hexagonal WC (P-6m2), Cr substituting for W, 1 in 18 by r2SCAN → energy of substitution 1.0 eV
uranium vanadium oxide (UV₂O₆) (P3̄1m, No. 162) by PBEsol+SOC → maximum atom-resolved spin moment 1.291 μ_B, maximum absolute m_orb over all atomic sites 1.075 μ_B
ZrSnSe4 (P21/m), Ga substituting for Sn, 1 in 6 by r2SCAN+D3(BJ) → lattice parameter a 9.011 Å, b-axis length 3.762 Å, c lattice constant 9.136 Å, ⟨d⟩ from the doped site to its 6 NNs 2.658 Å, relative change in volume per atom -1.530 %
Mo1 S1 Se3 W1 (P2₁/m, No. 11) by GLLB-SC → harmonic average of the effective mass of holes over crystal directions 0.926 m0
zirconium titanium silicide (ZrTiSi₄) (Pmma, No. 51), (100) surface, 5.4 Å thick by PBEsol → surface formation energy 1.9 J/m²
potassium sodium niobium oxide (KNa₃Nb₄O₁₂) (Im3̄m, No. 229) by r2SCAN (remark: doubtful) → harmonic average of the effective mass of holes over crystal directions 1.556 m0
ZrPtSe2Te2 (P-3m1), neutral Te interstitial, 24-atom cell, from the pure elements by r2SCAN-L (remark: doubtful: it includes the strain energy of another functional's geometry) → defect formation energy 2.9 eV
titanium chromium carbide (TiCrC) (R3m, No. 160), (112̄0) surface, 8.9 Å thick by MS-B86bl (remark: doubtful: it includes the strain energy of another functional's geometry) → surface formation energy 2.8 J/m²